Simulation summary

HSE gives a substitutional magnesium dopant (MgPt) in fcc Pt (substitution level 1/27) a near-Fermi-level density of states (DOS, window half-width ≈ 0.4 eV) of 1.057 states/eV per atom. HSE predicts that LiNaPb2Cl6 [R3] has a V/N of 27.3 Å³ per atom. optB88-vdW predicts that WMo3Se2Te6 [Cm] has a calculated maximum gap around the Fermi energy of 0.576 eV and a calculated electronic gap between occupied and empty levels of 0.576 eV. MACE-MPA-0 (machine-learned potential) gives Mn4Co3Ni [P4/mmm] (remark: without LO-TO splitting) a highest phonon wavenumber at q = 0 (without LO–TO splitting) of 259 cm^-1. BEEF-vdW gives a magnesium-for-indium substitution (MgIn) in In2MnTeO8 [Cmmm] (substitution level 1/4) a total magnetization of the cell of 5 μ_B and a largest single-site spin moment (m_max) of 2.682 μ_B. GGA-PBEsol predicts that the (001) surface of Ti2GeO6 [P42/mnm] (8.8 Å slab) has a calculated smallest direct gap of 1.517 eV. GGA-PBEsol gives a neutral Sc vacancy (site 1 of 2) in Y2Sc4InN7 [C2/m] (42-atom cell, from the pure elements) (remark: doubtful) a defect formation energy of 9.51 eV. DFT-LDA gives an atomically thin sheet of rhombohedral CrCl3 [R-3] (1-layer slab) a largest single-site spin moment (m_max) of 2.696 μ_B.